Computed values

crystal, method, remark, distance to the nearest Ni atom (at the easiest hop's saddle) [Å], height above the clean surface's outermost atom (at the easiest hop's saddle) [Å], Bader charge (at the easiest hop's saddle) [e], magnitude of its Hirshfeld spin moment (at the easiest hop's saddle) [μB]
single Re adatom on the Ni(111) surface, RPBE, functionals disagree on its spin, 2.29, 1.76, 0.09, 2.36
adsorbed Cu monomer on a pseudomorphic Ni double layer on Ru(0001), PBEsol, the added element's arrangement is assumed, 2.28, 1.47, 0.01, 0.02